First-principles data

methyl-functionalized amorphous SiO2 (model of SiOCH) with 2.8 Si-CH3/nm² and 1.4 OH/nm², reaction tBuCOOH → O2CtBu* + H* (by O-H scission, opening one of the surface's Si-O bonds; tBuCOOH = pivalic acid), lateral cell area 1.45 nm², under 10 Pa of gas / transition-state theory on r2SCAN+rVV10 (remark: this method missed its lab check on sticking probabilities; one patch of a glass that a learned potential made; the product can fall back, so it assumes a further step that takes 1 s; the slab may have a lower form; with estimated vibrations) / log10 of the net turnover frequency in s⁻¹ at 150 °C, neglecting competing reactions -5.9 / log10 of the net turnover frequency in s⁻¹ at 250 °C, neglecting competing reactions -7.4 / log10 of the net turnover frequency in s⁻¹ at 350 °C, neglecting competing reactions -8.6 / log10 of the net turnover frequency in s⁻¹ at 450 °C, neglecting competing reactions -9.4